{"compound": "monoclinic GaB2N2As", "space_group": "Cm", "system": "(010) slab, 9.1 Å thick", "method": "PBE0@PBE", "remark": "doubtful: the cells may differ in a second way, such as a distortion that only some of them made, so their differences needn't come from the stated change", "IP [eV]": 5.92}
{"compound": "trigonal Pb6S5Se", "space_group": "P-3m1", "system": "(10-10) slab, 3.7 Å thick", "method": "PBEsol", "IP [eV]": 4.57}